r²SCAN predicts that an O atom (bonded to 2 In and 1 Ga; 3.36 Å from the defect) at an O vacancy holding two H (charge +2; as one H on metal and a hydroxyl; the missing O was bonded to 1 In, 1 Ga and 1 Zn; nearest metals Ga at 1.8 Å, In at 2.4 Å, Zn at 2.5 Å, Zn at 3.0 Å and Ga at 3.6 Å) in amorphous InGaZnO4 (remark: such values missed their lab check; a learned potential made the glass) has a ¹⁷O QCC (C_Q) of 6.44 MHz and a quadrupolar asymmetry of 0.53.